According to hybrid DFT (HSE06), Te substituting for O (Te_{O}) in c-In₂O₃ (charge +1, spin 1/2, about C1 symmetry, nucleus: In with 6 O at 2.13 to 2.22 Å, 5.51 Å from the atom with the most spin) (remark: this charge is never the stable one) has a quadrupole coupling eQVzz/h of ¹¹⁵In of -107 MHz, a field-gradient asymmetry η of 0.72, a net spin on the atom (in its Voronoi cell) of 0.003 electrons, a net s spin on the atom (in its PAW sphere) of 0.002 electrons, a net p spin on the atom (in its PAW sphere) of 0.001 electrons and a net d spin on the atom (in its PAW sphere) of 0.001 electrons.
At the DD-PBE0 on HSE06 geometries level, S substituting for O next to In substituting for Hf (S_{O}–In_{Hf}) in monoclinic HfO₂ (charge 0, spin 1/2, on the O site with 3 Hf at a mean 2.08 Å, about C1 symmetry, nucleus: In with 5 O at 2.07 to 2.38 Å and 1 S at 2.36 Å, part of the defect, 2.36 Å from the atom with the most spin) (remark: this charge is never the stable one) shows a quadrupole coupling eQVzz/h of ¹¹⁵In of -258 MHz and a net spin on the atom (in its Voronoi cell) of 0.010 electrons.
At the hybrid DFT (HSE06) level, a vacancy on the O sublattice next to a Zn antisite on the Ga site (V_{O}–Zn_{Ga}) in monoclinic InGaZnO₄ (indium gallium zinc oxide) (P2/m, monoclinic) (Ga and Zn ordered in rows, charge 0, spin 1/2, on the O site with 2 Ga and 2 Zn at a mean 1.99 Å, about Cs symmetry, nucleus: In with 6 O at 2.16 to 2.21 Å, 4.86 Å from the atom with the most spin, mean of 2 alike) (remark: this charge is never the stable one) shows a quadrupole coupling eQVzz/h of ¹¹⁵In of 153 MHz, a field-gradient asymmetry η of 0.74, a net spin on the atom (in its Voronoi cell) of 0.002 electrons and a net s spin on the atom (in its PAW sphere) of 0.002 electrons.
At the DD-PBE0 on HSE06 geometries level, a vacancy on the Ga sublattice next to In substituting for Ga (V_{Ga}–In_{Ga}) in beta-Ga₂O₃ (charge -2, spin 1/2, on the Ga site with 4 O at a mean 1.84 Å and the Ga site with 6 O at a mean 2.00 Å, about Cs symmetry, nucleus: In with 6 O at 2.08 to 2.23 Å, part of the defect, 6.8 Å from the atom with the most spin) shows a quadrupole coupling eQVzz/h of ¹¹⁵In of 133 MHz and a net spin on the atom (in its Voronoi cell) of 0.000 electrons.
At the r2SCAN on HSE06 geometries level, Fe on Ga's site next to In on Ga's site in wurtzite GaN (P63mc) (charge 0, spin 5/2, about Cs symmetry, nucleus: In with 4 N at 2.10 to 2.11 Å, part of the defect, 3.21 Å from the atom with the most spin) shows a quadrupole coupling eQVzz/h of ¹¹⁵In of 27.6 MHz and a net spin on the atom (in its Voronoi cell) of 0.009 electrons.